At the DFT-HSE06 level, the (100) surface plane of tetragonal PdLaMgSi2 (I-4m2, No. 119) (12.5 Å thick layer) shows a work function Φ of 3.77 eV.
At the SevenNet-l3i5+D3(BJ) (machine-learned potential) level, a sheet of Sn3PtS8 (P2/m) (1 layer) shows a formation energy of -0.42 eV atom⁻¹.